Computed values

Within B2GP-PLYP-D3(BJ)//ωB97X-D3(BJ), the gas-phase dissociative electron attachment e⁻ + FeCpH(CO) → FeH(CO)⁻ + Cp (remark: not checked against measurements) is found to have a reaction threshold energy from thermochemistry at 0 K of 2.88 eV. the reaction Si(SiH3)Cl3(g) + e⁻ → SiCl3(g) + SiH3⁻(g) was studied in ωB97M-V//ωB97X-D3(BJ) (remark: not checked against measurements), where its reaction threshold energy from thermochemistry at 0 K equals 1.91 eV. gas-phase dissociative attachment (e + Fe(CO)2 → CO + Fe(CO)⁻) was studied in B2GP-PLYP-D3(BJ)//ωB97X-D3(BJ) (remark: not checked against measurements; spin-contaminated), where its reaction threshold energy from thermochemistry at 0 K equals 1.18 eV. Within r2SCAN-D4//ωB97X-D3(BJ), the gas-phase dissociative ionization e⁻ + SiH3(CH2Ph) → SiH3⁺ + CH2Ph + 2 e⁻ (remark: not checked against measurements) is found to have a reaction threshold energy from thermochemistry at 0 K of 11.18 eV. Within r2SCAN-D4//ωB97X-D3(BJ), the gas-phase dissociative ionization e⁻ + HNsBu2 → CH3CH2CHNHCH(CH3)CH2CH3 + CH3⁺ + 2 e⁻ (parent molecule: di-sec-butylamine) is found to have a reaction threshold energy from thermochemistry at 0 K of 13.17 eV. the gas-phase dissociative electron attachment e⁻ + InH2(NEtMe) → InH2 + NEtMe⁻ was studied in B2GP-PLYP-D3(BJ)//ωB97X-D3(BJ) (remark: not checked against measurements), where its reaction threshold energy from thermochemistry at 0 K equals 2.18 eV. Within ωB97M-V//ωB97X-D3(BJ), the gas-phase dissociative electron attachment e⁻ + AlMe3(NCMe) → AlMe2(NCMe) + CH3⁻ (NCMe: acetonitrile) (remark: not checked against measurements) is found to have a reaction threshold energy from thermochemistry at 0 K of 3.14 eV. the gas-phase ion-pair formation e⁻ + PH2(OiPr) → PH2⁻ + OiPr⁺ (rearranged) + e⁻ was studied in r2SCAN-D4//ωB97X-D3(BJ) (remark: not checked against measurements), where its reaction threshold energy from thermochemistry at 0 K equals 7.67 eV. the gas-phase dissociative ionization e⁻ + Nb(OMe)2 → Nb(OMe)⁺ + OCH3 + 2 e⁻ was studied in CCSD(T)//ωB97X-D3(BJ) (remark: not checked against measurements), where its reaction threshold energy from thermochemistry at 0 K equals 11.43 eV. Within B2GP-PLYP-D3(BJ)//ωB97X-D3(BJ), the electron-induced fragmentation of gas-phase InBr into Br⁺, a neutral indium atom and 2 outgoing electrons (remark: not checked against measurements) is found to have a reaction threshold energy from thermochemistry at 0 K of 15.58 eV. Within ωB97M-V//ωB97X-D3(BJ), the dissociative attachment process e + HfH2F → F + HfH2⁻ in the gas phase (remark: not checked against measurements; a structure keeps a stray imaginary mode) is found to have a reaction threshold energy from thermochemistry at 0 K of 6.49 eV. Within ωB97M-V//ωB97X-D3(BJ), the gas-phase dissociative electron attachment e⁻ + c-C3H6 → C3H5 (SMILES [CH]1CC1) + H⁻ (parent molecule: cyclopropane) (remark: not checked against measurements) is found to have a reaction threshold energy from thermochemistry at 0 K of 3.85 eV. Within r2SCAN-D4//ωB97X-D3(BJ), the gas-phase dissociative ionization e⁻ + AlH(OMe) → AlH + OCH3⁺ (rearranged) + 2 e⁻ (remark: not checked against measurements) is found to have a reaction threshold energy from thermochemistry at 0 K of 11.00 eV. Within B2GP-PLYP-D3(BJ)//ωB97X-D3(BJ), the gas-phase dissociative ionization e⁻ + NHMe → NMe + H⁺ + 2 e⁻ (parent molecule: methylaminyl radical) (remark: not checked against measurements) is found to have a reaction threshold energy from thermochemistry at 0 K of 17.09 eV. Within CCSD(T)//ωB97X-D3(BJ), the gas-phase ion-pair formation e⁻ + SbCl2(NHMe) → SbCl(NHMe)⁺ + Cl⁻ + e⁻ (remark: not checked against measurements) is found to have a reaction threshold energy from thermochemistry at 0 K of 6.94 eV. the gas-phase ion-pair formation e⁻ + COCl2 → CCl2⁺ + O⁻ + e⁻ was studied in B2GP-PLYP-D3(BJ)//ωB97X-D3(BJ) (remark: not checked against measurements), where its reaction threshold energy from thermochemistry at 0 K equals 14.83 eV. Within PBE0-D3(BJ)//ωB97X-D3(BJ), the dissociative attachment process e + AlCl2(NC4H8) → Cl + AlCl(NC4H8)⁻ in the gas phase (ligand: pyrrolidino) (remark: not checked against measurements) is found to have a reaction threshold energy from thermochemistry at 0 K of 3.30 eV. Within ωB97M-V//ωB97X-D3(BJ), the gas-phase dissociative electron attachment e⁻ + InF3(NCMe) → InF2(NCMe)⁻ (as loosely held pieces) + F (NCMe: acetonitrile) (remark: not checked against measurements) is found to have a reaction threshold energy from thermochemistry at 0 K of 1.62 eV. the gas-phase dissociative ionization e⁻ + GeMe2F2 → GeMe2F + F⁺ + 2 e⁻ was studied in ωB97M-V//ωB97X-D3(BJ) (remark: not checked against measurements), where its reaction threshold energy from thermochemistry at 0 K equals 23.13 eV. the gas-phase dissociative ionization e⁻ + AlCl2 → AlCl⁺ + Cl + 2 e⁻ was studied in r2SCAN-D4//ωB97X-D3(BJ) (remark: not checked against measurements), where its reaction threshold energy from thermochemistry at 0 K equals 12.31 eV. the appearance of H⁺ from gaseous OsH4 under electron impact (co-products: OsH3 + 2 e⁻) was studied in CCSD(T)//ωB97X-D3(BJ) (remark: not checked against measurements), where its reaction threshold energy from thermochemistry at 0 K equals 16.58 eV. Within PBE0-D3(BJ)//ωB97X-D3(BJ), the gas-phase DEA reaction FeI(CO)4 + e⁻ → Fe(CO)4 + I⁻ (remark: not checked against measurements; a ground state's spin is unsure) is found to have a reaction threshold energy from thermochemistry at 0 K of -0.76 eV. the gas-phase dissociative electron attachment e⁻ + HfCl3(NC4H8) → HfCl2(NC4H8) + Cl⁻ (ligand: pyrrolidino) was studied in PBE0-D3(BJ)//ωB97X-D3(BJ) (remark: not checked against measurements), where its reaction threshold energy from thermochemistry at 0 K equals 1.74 eV. Within PBE0-D3(BJ)//ωB97X-D3(BJ), the gas-phase dissociative electron attachment e⁻ + HfCpBr3 → HfBr3 + Cp⁻ (remark: not checked against measurements) is found to have a reaction threshold energy from thermochemistry at 0 K of 2.76 eV.